We ran HSE06 on Cs4BeAsP (space group R3m) and found that its bulk modulus K is 14 GPa. When Hf3Ru4Al (space group Pmmm) is calculated with HSE06, the bulk modulus K is 216 GPa. We ran PET-OMAD-S (machine-learned potential) on Ta2WMo6 (space group C2/m) and found that its bulk modulus K is 247 GPa. We ran r2SCAN on K2SiAs2 (space group Ibam) and found that its bulk modulus K is 24 GPa. When HfNiGe2 (space group Pmn21) is calculated with MACE-MPA-0 (machine-learned potential), the bulk modulus K is 103 GPa. When Ta5Co (space group Cmmm) is calculated with PET-OMat-S (machine-learned potential), the bulk modulus K is 191 GPa. We ran HSE06 on CsTlSe2 (space group I4/mcm) and found that its bulk modulus K is 17 GPa. We ran PBEsol on cubic antiperovskite Ba3SnO and found that its bulk modulus K is 41 GPa.